We ran r2SCAN+rVV10 on a C atom (bonded to 3 H and Al; one of 2 alike) of intact adsorbed AlMe2(OiPr) on α-SiO₂(0001) (quartz) with 9.7 geminal Si–OH groups per nm² (θ = 0.70 nm⁻²) and found that its shortest bond length C-H is 1.09 Å, its longest bond length C-H is 1.10 Å, its bond length C-Al is 1.95 Å and its height above the adsorbate-free surface's top heavy atom is 2.9 Å.